| Compound | System | Functional | Remark | Ionization energy [eV] |
|---|---|---|---|---|
| InS | sheet, -1.6% uniaxial strain in its plane, at right angles to a shortest lattice vector | HSE06 | - | 6.9 |
| gallium selenide (GaSe) | 2D form | r2SCAN | - | 6.0 |
| chromium oxybromide (CrOBr) | 2D form, +1.5% in-plane biaxial strain | optB86b-vdW | - | 5.4 |
| manganese(II) iodide (MnI₂) | 2D form | PBEsol | not the ground state | 5.3 |
| MgCdBr₄ | 2D form | PBE+D3 | - | 7.0 |
| gallium telluride (GaTe) | 2D form | LAK | - | 5.5 |
| ZrSSe | 2D form, +1.5% in-plane biaxial strain | WC | doubtful | 5.9 |
| B₂PN | 2D form | r2SCAN | - | 5.0 |